DFT results

Fe4Mn in I4/m
functional: r²SCAN
heat of formation: 0.1 eV/atom

Gd2BaS4 in Pnma
functional: HSE
theoretical band gap E_g: 2.6 eV

Cs2BH4 in P21/m
functional: r2SCAN+rVV10
electron count per formula unit in the interstitial region: 0.26

platinum(II) sulfate (PtSO4) in Ibam
functional: r2SCAN+rVV10
c-axis electron effective mass: 0.41 m_e
electron effective mass m_e* along the a direction: 0.47 m_e
conduction-band effective mass along b: 35 m_e

CrNb3Ta4 in P4/mmm
functional: r²SCAN
net magnetization: 0.0 μB/atom

C10H5ClO3 in P-1
functional: r2SCAN+rVV10 shifted to the HSE06 gap
optical absorption edge at 1 μm⁻¹ (direct transitions only): 3.73 eV
theoretical offset of the absorption onset above the band gap: 0.09 eV
optical absorption edge at 10 μm⁻¹ (direct transitions only): 3.88 eV
optical absorption coefficient for vertical transitions at a wavelength of 589 nm: 0.00 per μm
ideal solar cell efficiency for a 0.5 μm thick absorber with direct absorption only: 0.5 %

C15 ZrZn2 in Fd-3m
functional: r²SCAN
DOS at the Fermi level: 0.44 per eV per atom

C32H32N6O2 in P-1
functional: r2SCAN+rVV10
effective mass of electrons: 13.00 m_e

GaFeTi in P-62m
functional: r²SCAN
net magnetization: 0.0 μB/atom

Al7Co2Mn2 in C2/m
functional: r²SCAN
net magnetization: 0.0 μB/atom

BiTiSe2 in P2/c
functional: r²SCAN
plasma frequency: 3.88 eV
RMS Fermi velocity: 5.31 ×10⁵ m/s
bulk resistivity × electron mean free path: 20.0 ×10⁻¹⁶ Ω m²
smallest principal plasma frequency: 3.10 eV
largest principal plasma frequency: 4.27 eV
ρλ along the most favorable axis: 16.1 ×10⁻¹⁶ Ω m²

SnMn3 in Pm-3n, 119Sn Mössbauer spectroscopy
functional: r²SCAN
δ_IS (Sn, rel. to CaSnO3 or SnO2): 1.50 mm/s
quadrupolar splitting for Sn: -0.24 mm/s
V_zz(Sn): 2.89 ×10²¹ V/m²
EFG asymmetry parameter η at the Sn site: 0.25

Ga3Rh2Mg in Cmmm
functional: r²SCAN
interband part of Im ε(ω) at a photon energy of 3 eV: 6.2
interband part of Im ε(ω) at a photon energy of 5 eV: 9.3

Ti8CoAl2 in Immm
functional: r²SCAN
Al quadrupolar coupling constant C_Q (absolute value): 3.09 MHz
highest ν_NQR(Al): 0.844 MHz

Mo2UO8 in Pban
functional: r2SCAN+U
minimum molybdenum–oxygen bond distance d_min: 1.70 Å
minimum uranium–oxygen bond distance d_min: 2.07 Å

Bi2Pb3Po2S4 in R-3m
functional: r2SCAN+rVV10
valence-band hole effective mass within the ab plane: 0.17 m_e
hole mass parallel to the c-axis: 0.21 m_e